Computed values

compound  symmetry  theory  result
orthorhombic AuHg2InS4  Pmn2_1  MACE-MPA-0+D3(BJ) (machine-learned potential)  volume 24.9 Å³/atom
orthorhombic Hg2Sn2STe3  Pmmm  r2SCAN meta-GGA  density 7.724 g/cc; average nearest-neighbor distance ⟨dNN⟩ 2.955 Å; unit-cell edge length a 4.239 Å; length of lattice vector b 6.243 Å; c lattice constant 8.558 Å; ⟨d⟩ from the Hg site to its 6 NNs 3.049 Å